First-principles data

compound & space group & system & functional & remark & result \\
\hline
diamond cubic Si & Fd-3m & As on Si's site next to interstitial F, charge 0 & r2SCAN & such values missed their lab check; one k-point can split like atoms by about 0.3 eV; the frozen core may make Si's shifts 10 to 20% too large & Si 2p XPS binding energy shift from the pristine host (initial-state approximation, one atom 6.0 Å away from the defect center) -0.17 eV \\
4H-SiC & P63mc & Cl on C's site next to interstitial O, 4H polytype, charge +1, on the C site with 4 Si at 1.89 Å & r2SCAN & such values missed their lab check; the frozen core may make Si's shifts 10 to 20% too large & initial-state Si 2p core-level binding-energy shift relative to the perfect crystal, averaged over 2 atoms 1.9 Å from the defect center 0.74 eV; Si 2p XPS binding energy shift from the pristine host (initial-state approximation, one atom 2.6 Å away from the defect center) 1.17 eV; Si 2p XPS binding energy shift from the pristine host (initial-state approximation, one atom 2.7 Å away from the defect center) 1.32 eV; Si 2p XPS binding energy shift from the pristine host (initial-state approximation, one atom 2.9 Å away from the defect center) 0.66 eV; Si 2p XPS binding energy shift from the pristine host (initial-state approximation, one atom 3.3 Å away from the defect center) 0.33 eV \\